Simulation summary

brucite Mg(OH)2 in P-3m1 was studied in r²SCAN+rVV10, where its energy separation between the two highest valence bands equals 0.00 eV. Within r2SCAN meta-GGA, GeO in P212121 is found to have an energy separation between the two highest valence bands of 0.00 eV.